Calculated properties

crystal & symmetry & theory & result \\
\hline
BaSrBiTaO6 & P21 & DFT-HSE06 & calculated minimum direct energy gap 5.00 eV; calculated band gap including spin-orbit coupling 4.55 eV; D$_{calc}$ 7.29 g cm⁻³; decomposition energy (negative if stable) 63 meV per atom \\
Y$_4$N$_2$Te$_3$ & C2/m & DFT-r2SCAN & magnetic moment 0.00 μ_B/atom \\